{"formula": "orthorhombic La₃SrSe₄", "sg": "Cmmm, #65", "xc": "r2SCAN+rVV10", "wavelength of the dip in R(λ) [nm]": 440, "minimum reflectance of the dip [%]": 7}
{"formula": "orthorhombic In₄AuPtSr₂", "sg": "Amm2, #38", "xc": "r2SCAN", "wavelength of the dip in R(λ) [nm]": 630, "minimum reflectance of the dip [%]": 50}
{"formula": "CaSc2MgZn4", "sg": "R-3m", "xc": "r2SCAN", "wavelength of the dip in R(λ) [nm]": 450, "minimum reflectance of the dip [%]": 49}
{"formula": "orthorhombic InTe₃", "sg": "Cmcm, #63", "xc": "r2SCAN+rVV10", "wavelength of the dip in R(λ) [nm]": 480, "minimum reflectance of the dip [%]": 55}
{"formula": "cubic AlMg₆O₈", "sg": "Fm-3m, #225", "xc": "r2SCAN", "wavelength of the dip in R(λ) [nm]": 570, "minimum reflectance of the dip [%]": 1}
{"formula": "LuAuAl", "sg": "P-62m", "xc": "r2SCAN", "wavelength of the dip in R(λ) [nm]": 460, "minimum reflectance of the dip [%]": 47}
{"formula": "monoclinic Mn₂Ca₂N₃", "sg": "C2/m, #12", "xc": "r2SCAN", "wavelength of the dip in R(λ) [nm]": 720, "minimum reflectance of the dip [%]": 36}
{"formula": "rhombohedral ScYAsSe", "sg": "R3m, #160", "xc": "r2SCAN", "wavelength of the dip in R(λ) [nm]": 520, "minimum reflectance of the dip [%]": 25}
{"formula": "orthorhombic Pd₄Y₃Ge₄", "sg": "Immm, #71", "xc": "r2SCAN", "wavelength of the dip in R(λ) [nm]": 480, "minimum reflectance of the dip [%]": 33}
{"formula": "rhombohedral Ga₆RuNiBa₂", "sg": "R-3m, #166", "xc": "r2SCAN", "wavelength of the dip in R(λ) [nm]": 560, "minimum reflectance of the dip [%]": 46}
{"formula": "monoclinic AgPdHf", "sg": "C2/m, #12", "xc": "r2SCAN", "wavelength of the dip in R(λ) [nm]": 740, "minimum reflectance of the dip [%]": 37}
{"formula": "Rh2PtSn4", "sg": "R-3m", "xc": "r2SCAN", "wavelength of the dip in R(λ) [nm]": 580, "minimum reflectance of the dip [%]": 47}